Calculated properties

formula	space group	system	method	remark	result
hydroxylated monoclinic ZrO2(-111), with 4.5 bridging OH per nm²	-	surface Zr atom (bonded to 6 O, and to Br of the adsorbate; 1.5 Å below the adsorbate-free surface's top heavy atom; one of 2 alike) beside the adsorbed product of the step O-H* + ZrBr4 → O-ZrBr3* + HBr, coverage 0.75 per nm²	r2SCAN+rVV10	the product may have lower forms	shortest Zr-O bond distance 2.03 Å; longest Zr–O bond length 2.30 Å; length of the Zr-Br bond to the adsorbed species 2.89 Å
reaction Al(acac)I* → AlI* + acac* on Al/Cu-terminated η2-CuAl(001) (axes b < c < a)	-	acac: acetylacetonate	harmonic transition-state theory on optB88-vdW//rev-vdW-DF2	the same calculation in rev-vdW-DF2 missed its lab check on barriers	200 °C forward rate constant, log10(k/s⁻¹) -2.4; 300 °C forward rate constant, log10(k/s⁻¹) 0.7; 400 °C forward rate constant, log10(k/s⁻¹) 2.9; log10 of the reverse rate constant in s⁻¹ at 300 °C, per site at unit coverages 7.3
RuAl	Pm-3m	adsorbed atomic H on the (110) surface, unreconstructed, with the step along [1-11], on the vicinal (5 4 -1) surface with terraces 10.9 Å wide, one H per 10.3 Å of step, with H at the step, bonded to 1 Ru of the step's edge and 1 Ru of the terrace	PBEsol	-	vertical distance above the unrelaxed step edge 0.99 Å; lateral distance from the unrelaxed step edge (positive towards the lower terrace) -1.01 Å; d_min(H-Ru) 1.80 Å
γ-InSe in space group R3m with Cl on 6.25% of its Se sites, N(Cl) = 1.1×10²¹ cm⁻³	-	bulk layered crystal, periodic array of neutral dopants, site beside 3 In (in its layer's upper half, along z), at the undoped r2SCAN+rVV10 lattice, no spin-orbit coupling	HSE06 on r2SCAN+rVV10 geometries	not checked against measurements	εF − εc for rigid undoped-host bands at matched electron concentration 0.893 eV; density of states at the Fermi energy for a rigid-band model of the pristine host with equal electron density 7.6e+21 per eV per cm³
β-Ga2O3	C2/m	C on O's site next to Ti on Ga's site, charge -1, on the O site with 4 Ga at 1.87 to 2.07 Å and the Ga site with 6 O at 1.94 to 2.07 Å	r2SCAN	such values missed their lab check	initial-state O 1s BE shift vs. pristine bulk (one atom at 2.2 Å from the defect center, lower-valued of 2 distinct environments there) -0.77 eV; O 1s BE shift vs. defect-free bulk in the initial-state approximation (single atom 2.2 Å from the defect centre, higher-valued of 2 environments at this distance) -0.28 eV; O 1s XPS binding energy shift from the pristine host (initial-state approximation, one atom 2.3 Å away from the defect center) -0.21 eV; O 1s XPS binding energy shift from the pristine host (initial-state approximation, one atom 2.5 Å away from the defect center) -0.49 eV; O 1s BE shift vs. the defect-free crystal in the initial-state approximation (single atom 3.1 Å from the defect centre, 3rd highest in value of 3 environments at this distance) -0.80 eV; initial-state O 1s core-level shift (ΔBE) from pristine bulk for one atom in the shell 3.1 Å from the defect center, ranked 2nd of the shell's 3 site classes by decreasing value -0.67 eV
pristine GaAs(110) after adsorption of 0.7 HBr/nm²	-	1.35 nm² cell	RPBE//r2SCAN+rVV10	r2SCAN+rVV10 missed its lab check on level shifts	vacuum level offset between the modified and unmodified surfaces (modified minus unmodified), referenced to the bulk-like region of the slab 0.25 eV
gaseous Zn(NHMe)2	-	name: bis(methylamido)zinc	G0W0@ωB97X-D3(BJ)//ωB97X-D3(BJ)	not checked against measurements	IE of occupied level 14, numbered from the top with degenerate levels merged 26.4 eV
reaction Ni(EtCp)2(g) + 2 SiH2Cl2(g) → NiSi2(s) + 2 cyclo[C(CHCH3)CHCHCHCH](g) + H2(g) + 4 HCl(g)	-	-	ωB97M-V with measured sublimation enthalpies and rev-vdW-DF2's formation energy of the solid	this method missed its lab check	reaction enthalpy at 298 K 3.41 eV
α-cristobalite SiO2(101) with 4.9 single silanols per nm²	-	reaction O-Zr(NMe2)3* + N2H4 → O-Zr(NMe2)2(NHNH2)* + HNMe2 (co-reactant's ligand exchange; following O-H* + Zr(NMe2)4 → O-Zr(NMe2)3* + HNMe2; the grafted Zr is bonded to one O and one OH of the surface), 1.63 nm² cell	transition-state theory on rev-vdW-DF2//r2SCAN+rVV10	r2SCAN+rVV10 missed its lab check on barriers; a barrierless path may exist; the starting surface has a lower form	log10 k for the surface reaction of the adsorbed reactant (k in s⁻¹, 100 °C) 6.0; log10 k for the surface reaction of the adsorbed reactant (k in s⁻¹, 200 °C) 7.5; log10 k for the surface reaction of the adsorbed reactant (k in s⁻¹, 300 °C) 8.5; log10 k for the surface reaction of the adsorbed reactant (k in s⁻¹, 400 °C) 9.2
rutile SnO2	P42/mnm, no. 136	carbon incorporated on the oxygen sublattice (C_{O}), charge +3, spin 1/2, about C1 symmetry, nucleus: O with 1 C at 1.38 Å and 2 Sn at 2.25 to 2.29 Å, 1.38 Å from the atom with the most spin	PBEsol on HSE06 geometries	this charge is never the stable one; a lower, rearranged state exists	isotropic hyperfine interaction with the oxygen-17 nucleus -1.39 MHz; anisotropic part b of the ¹⁷O hyperfine interaction (A∥ = a_iso + 2b) -7.33 MHz; ¹⁷O quadrupolar coupling constant CQ -7.21 MHz; net unpaired spin inside the atomic Voronoi polyhedron 0.046 electrons
reaction Rh(EtCp)(cod)* → Rh(cyclo[C(CHCH3)CHCHCHCH])(cod)* + H* on Rh(211)	-	cod: 1,5-cyclooctadiene	r2SCAN+rVV10//rev-vdW-DF2	the same calculation in rev-vdW-DF2 missed its lab check; an adsorbate's ring lies on the surface, and has nearly left its metal; the slab's lower magnetic state isn't used	activation energy (Ea) relative to the adsorbed reactant state 0.46 eV
H3O⁺-mediated Si–O bond hydrolysis in Si(OH)2F–OSi(OH)3 (SiO2 cluster model) in aqueous solution	-	1 further explicit water, etchant at 1 mol/L, associative path	r2SCAN-D4/SMD//B3LYP-D4	this method missed its lab check; with so few waters the separated reactants lie too high, so the etchant seems too reactive	free energy of adduct intermediate IM3 with respect to the isolated reactants at 25 °C 89.0 kJ/mol; relative free energy of the product complex (PC) at 25 °C, with the sum of the isolated reactants set to zero 49.2 kJ/mol
OH-terminated a-Al2O3, reconstructed, then dosed with HF at 5.4 nm⁻²	-	recoil ejection of AlF2 from the surface, kick along the outward normal to the group AlF2 as a whole, which has 2 Al-O and 1 Al-F bonds to the surface and whose Al lies 1.29 Å below the highest atom, 1.11 nm² cell at 0 K	r2SCAN	a learned potential made the glass	pre-kick mean Al-O bond length to the surface 1.91 Å; initial length of the Al–F bond to the surface 1.79 Å; pre-kick mean Al-F bond length in the group 1.72 Å; net charge of the group from Bader analysis before the impulse 0.83 e; net atomic charge from Bader analysis of the Al atom about to be kicked 2.53 e; average Bader charge on the bonded F neighbours prior to recoil -0.88 e
zircon (ZrSiO4)	-	cerium incorporated on the silicon sublattice (Ce_{Si})	DD-RSH-CAM	less sure for a partly filled d or f shell; a charge may not be stable; the carriers may be the host's own; not checked against measurements	(2+/+) double donor level above the valence band 2.22 eV; (2+/+) double donor level below the conduction band 5.78 eV; (−/2−) double acceptor level above the valence band 7.29 eV; (−/2−) double acceptor level below the conduction band 0.71 eV; (2−/3−) triple acceptor level above the valence band 7.40 eV; (2−/3−) triple acceptor level below the conduction band 0.60 eV
cubic BN	F-43m, no. 216	boron-on-nitrogen antisite defect (B_{N}), charge +1, spin 1/2, about Cs symmetry, nucleus: B with 3 N at 1.52 to 1.54 Å and 1 B at 1.73 Å, 1.73 Å from the atom with the most spin	r2SCAN on HSE06 geometries	the ground state is unsure	nuclear quadrupole coupling constant of ¹¹B 0.74 MHz; net unpaired spin inside the atomic Voronoi polyhedron 0.215 electrons
rearranged form of amorphous Si3N4 with F and NH	-	one impact of a neutral 50 eV Ar atom, incident at 75° from the normal, on a line that passes 0.80 Å from H 0.7 Å above the top and 1.53 Å from N at the top, slab at 0 K, at the moment of the greatest force on the projectile	r2SCAN	not checked against measurements; one trajectory, not a mean; a learned potential made the glass	PE vs. resting slab + distant projectile 13.02 eV
surface reaction Ni(CH2CHCH2)* + H* → Ni* + CH3CHCH2* on the Al-terminated Ni2Al3(10-11) surface	-	-	harmonic transition-state theory on RPBE//rev-vdW-DF2	the surface itself rearranges; the saddle is only one stage's, and another may be higher; a lower minimum than the products' lies just after the saddle; DFT didn't follow the whole path	log10 of the reverse rate constant in s⁻¹ at 300 °C, per site at unit coverages 1.4
4H-SiC	-	silicon-site vacancy neighboring vanadium incorporated on the silicon sublattice, 4H polytype, charge -2, spin 1/2, on the hexagonal site of Si and the quasi-cubic site of Si, about C1 symmetry, nucleus: C with 4 Si at 1.88 to 1.91 Å, 2.93 Å from the atom with the most spin	DD-PBE0 on HSE06 geometries	the ground state is unsure	A_iso(¹³C) 11.7 MHz; ¹³C anisotropic hyperfine parameter b (A∥ = a + 2b) 5.76 MHz; net unpaired spin inside the atomic Voronoi polyhedron 0.048 electrons
H solute at the Σ9 (114)[1-10] STGB in fcc Ir	-	interstitial, 0.8 solute atoms per nm²	PBEsol + Landauer transport	the same calculation in r2SCAN missed its lab check on pure metals' clean boundaries; a lower structure may exist; may not be converged	ΔRA relative to the clean boundary -0.015 fΩ m²; specific resistance 0.528 fΩ m²; mean reflection coefficient for electrons 52.1 %; Landauer conductance divided by cross-sectional area 0.9872 ×10¹⁵ S/m²
hexagonal TaN	P-6m2, no. 187	interstitial iridium diffusion	r2SCAN	not checked against measurements	Em in the (001) plane 2.25 eV; upper bound on the 3D migration barrier 3.86 eV; solution energy at the highest saddle point, relative to bulk Ir 14.74 eV
reaction H2* → 2 H* on Si-terminated C54-TiSi2(111) precovered with 17.6 H per nm²	-	1.36 nm² cell	harmonic transition-state theory on RPBE//rev-vdW-DF2	the layer has a lower arrangement that the search missed; the barrier may be too high, as the path starts above the reactants' lowest state; the surface itself rearranges; the layer rearranges into a higher form than its reference, and a lower one may exist; the search may have missed a lower arrangement of the layer; may include a further rebuilding of the surface; DFT didn't follow the whole path	log10 of the unblocked reaction probability per gas-surface encounter at 300 °C (no blocking by the layer) -7.0
(111)-oriented bixbyite-phase Y2O3 with HBr adsorbed on its previously bare surface at an areal density of 0.5 nm⁻²	-	1.94 nm² cell	RPBE//r2SCAN+rVV10	-	vacuum level offset between the modified and unmodified surfaces (modified minus unmodified), referenced to the bulk-like region of the slab 0.11 eV
H/Ge(100)-(2×1) with H-Ge-Ge-H dimers	-	etch step (*Ge)2(*GeH)Ge(OCH3) + HCl(g) → (*Ge)2GeCl(OCH3) + *GeH2 (HCl breaking the Ge-Ge dimer bond), 1.28 nm² cell	HSE06-D3(BJ)//r2SCAN+rVV10	its k-points omit Γ, so the gap may be too wide	calculated electronic band gap of the thin slab prior to the step, with surface states included 1.74 eV; highest occupied orbital energy of the initial slab on the absolute vacuum scale -5.20 eV; vacuum-referenced lowest unoccupied eigenvalue of the slab prior to the step -3.45 eV; calculated thin-slab bandgap (transition state, surface states included) 1.66 eV; calculated band gap of the thin slab with adsorbed products, including surface states 1.85 eV
Ba/Ta co-doped tetragonal HfO2 (P42/nmc) with 3.12% Ba and 6.25% Ta on the cation sites	-	stress-free, one quasi-random Hf29Ta2BaO64 cell	r2SCAN+rVV10	the tetragonal cell is distorted, and is tetragonal only on average	mean Born charge of tantalum 6.26 e; mean Born charge of hafnium 5.27 e; mean Born charge of barium 2.88 e; mean Born charge of oxygen -2.63 e
gaseous HSCH2CH2SH	-	name: 1,2-ethanedithiol	G0W0@ωB97X-D3(BJ)//ωB97X-D3(BJ)	-	IE of occupied level 7, numbered from the top with degenerate levels merged 15.6 eV; IE of occupied level 8, numbered from the top with degenerate levels merged 16.7 eV; IE of occupied level 9, numbered from the top with degenerate levels merged 19.8 eV
aqueous InCl2(H2O)-NHIn(OH)2(H2O) + HF + H3O⁺ reaction (In–N cleavage, InN cluster model)	-	3 further explicit waters, etchant at 1 mol/L, its parts already together, a path on which the metal first binds the new group	PBE0-D3(BJ)/SMD//B3LYP-D4	this method missed its lab check; a structure keeps a stray imaginary mode; includes the metal's uptake of water; the metal may hold too few waters; forms with a further bridge, which can be much lower, were left out	relative free energy of the product complex (PC) at 25 °C, with the sum of the isolated reactants set to zero -108.1 kJ/mol
In(acac)3 adsorbed on hydroxylated bixbyite In2O3(111), with 3.4 bridging OH per nm²	-	coverage 0.56 per nm², intact	r2SCAN+rVV10	partly dissociated, with a bond stretched by over 18%; a bond of the surface opens	surface deformation energy 1.97 eV; E_def(adsorbate) 4.47 eV; interaction energy between the deformed adsorbate and the deformed surface -8.89 eV; nonlocal dispersion contribution to the adsorption energy -1.24 eV
amorphous In-Ga-O with In:Ga = 3:1	-	In atom (bonded to 6 O; 2.99 Å from the defect) at interstitial H (charge -1; as a hydroxyl; nearest metals In at 2.6 Å, In at 2.6 Å, In at 3.0 Å, In at 3.0 Å and Ga at 3.2 Å)	r2SCAN	such values missed their lab check, which had only other elements; a learned potential made the glass; it may ionize in a larger cell; metals trap two of the electrons, and in HSE06 such forms are almost never as stable as charge +1; includes a lasting rearrangement of the glass	C_Q(¹¹⁵In) -317 MHz; quadrupolar asymmetry parameter ηQ 0.82
F-covered Pd(111) at a coverage of 7.6 F atoms/nm², starting from the clean surface	-	removal of one surface atom as Pd(g), 0.79 nm² cell	r2SCAN+rVV10	not checked against measurements; a rebuilt layer, which a real surface needn't reach; an upper bound; its electronic state is in doubt; r2SCAN+rVV10's magnetism here may be an artefact	energy of removal at the most favourable site found, using surface ligands where any are needed 4.92 eV
otherwise bare InSb(110)	-	reaction AsH2C(CH3)3(g) + CH3* → AsHC(CH3)3* + CH4(g) (exchange with a surface group; the molecule's H atom bonds to the surface group's C atom, and the rest of the molecule stays on the surface) at a surface In atom, a neighbouring Sb bears H, 1.80 nm² cell	r2SCAN+rVV10	not checked against measurements	activation barrier from the adsorbed state 1.10 eV; apparent activation energy (TS relative to the separated reactants) 0.17 eV; reverse reaction barrier relative to the adsorbed product state 1.40 eV
RuO2/o-Hf0.5Zr0.5O2/RuO2 stack in short circuit ((001)-oriented Pca2_1 film, O-terminated (100) electrodes)	-	8 cation planes thick, ordered alloy, rutile RuO2 strained to fit the film, abrupt single-domain model, polarization counted from cubic fluorite, with 1 O added for each outermost cation at its top interface	PBEsol on r2SCAN+rVV10 geometries	not checked against measurements; carriers spilled into the film in r2SCAN+rVV10, so barriers and fields reflect a pinned band edge, not the interface; sensitive to spin	shift in the average of the top and bottom electron barriers on switching the polarization from down to up 1.29 eV
bulk solid CuCl2	C2/m	etch reaction CuCl2(s) + 2 CF3COOH(g) → Cu(CF3COO)2(g) + 2 HCl(g)	HSE06-D3(BJ)//r2SCAN+rVV10	only r2SCAN+rVV10 has a lab check's verdict	overall reaction energy, normalised to the number of atoms removed 2.36 eV